Simulation summary

- rhombohedral CdPb$_{4}$S$_{3}$Se$_{2}$ (R3m, no. 160), biaxially strained by +1.5% in the (11$\bar{2}$0) plane, cell otherwise fixed: PBEsol computed band gap 0.42 eV